Computed values

[r2SCAN] amorphous InGaZnO4 with a low mass density of 4.75 g cm⁻³, In atom (bonded to 4 O at 2.06 to 2.12 Å), defect-free, quenched sample 8 (remark: such values missed their lab check, which had only other elements; a learned potential made the glass): ¹¹⁵In quadrupole coupling C_Q (eQV_zz/h) = -206 MHz, ηQ = 0.34